An In atom (bonded to 5 O; 3.86 Å from the defect) at interstitial H (charge -1; as a hydroxyl; nearest metals Ga at 2.4 Å, Zn at 2.5 Å, In at 3.1 Å, Ga at 3.4 Å and Zn at 3.6 Å) in low-density a-InGaZnO<sub>4</sub> (ρ = 5.53 g/cm³) was studied in HSE06 on r2SCAN geometries (remark: such values missed their lab check, which had only other elements; a learned potential made the glass; metals trap two of the electrons, and in HSE06 such forms are almost never as stable as charge +1; includes a lasting rearrangement of the glass), where its quadrupole coupling C_Q of ¹¹⁵In equals -262 MHz.